Computed values

Within r2SCAN+rVV10//rev-vdW-DF2, solid Ru(C9H11O)(C5H5) (C9H11O has SMILES CCCC([O-])=C1C=CC=C1) (molecular crystal, space group P212121, 4 formula units per primitive cell, hypothetical packing copied from the Fe analogue) (remark: the same calculation in rev-vdW-DF2 missed its lab check on differences between like compounds) is found to have an E<sub>sub</sub> (no ZPE or thermal corrections) of 122.5 kJ mol⁻¹ and a sublimation enthalpy at 298 K, estimated as the static lattice energy magnitude minus 2RT of 117.6 kJ mol⁻¹.